First-principles data

SrAlH5 (space group Pbcm, #57)
functional: HSE06 hybrid DFT
electronic dielectric constant: 4.18
refractive index n: 2.04
birefringence Δn: 0.062
optical reflectivity at photon energies below E_g: 0.118
α_e: 8.92 Å³ per formula unit

Cs3Y2(NH2)9 (space group R-3c, #167)
functional: HSE06 hybrid DFT
electronic dielectric constant: 2.86
refractive index n: 1.69
birefringence Δn: 0.002
optical reflectivity at photon energies below E_g: 0.066
α_e: 35.7 Å³ per formula unit

RbCu2I3 (space group Cmcm, #63)
functional: r²SCAN and r²SCAN+rVV10
electronic dielectric constant: 4.14
ionic contribution to the dielectric constant: 3.82
refractive index n: 2.03
birefringence Δn: 0.024
optical reflectivity at photon energies below E_g: 0.116
α_e: 24.2 Å³ per formula unit

Ca2Ga2GeO7 (space group P21, #4)
functional: r2SCAN meta-GGA
electronic dielectric constant: 3.15
ionic contribution to the dielectric constant: 11.0
refractive index n: 1.77
birefringence Δn: 0.012
optical reflectivity at photon energies below E_g: 0.078
α_e: 16.1 Å³ per formula unit

Tl3InF6 (space group Fm-3m, #225)
functional: r2SCAN meta-GGA
remark: has imaginary modes
electronic dielectric constant: 3.08
refractive index n: 1.76
birefringence Δn: 0.000
optical reflectivity at photon energies below E_g: 0.075
α_e: 19.7 Å³ per formula unit
maximum polar-mode LO frequency ω_LO: 491 cm^-1
measured: refractive index 1.746 (cubic, single crystal, at 589 nm)

RbBiF6 (space group R-3, #148)
functional: r2SCAN meta-GGA
electronic dielectric constant: 2.22
ionic contribution to the dielectric constant: 3.19
refractive index n: 1.49
birefringence Δn: 0.019
optical reflectivity at photon energies below E_g: 0.039
α_e: 9.22 Å³ per formula unit

SrYAgSe2S (space group Cmcm, #63)
functional: HSE06 hybrid DFT
electronic dielectric constant: 6.15
refractive index n: 2.48
birefringence Δn: 0.101
optical reflectivity at photon energies below E_g: 0.181
α_e: 22.3 Å³ per formula unit

AgTeO2(NO3) (space group Pbcn, #60)
functional: r2SCAN meta-GGA
electronic dielectric constant: 4.03
ionic contribution to the dielectric constant: 9.78
refractive index n: 2.01
birefringence Δn: 0.111
optical reflectivity at photon energies below E_g: 0.112
α_e: 12.6 Å³ per formula unit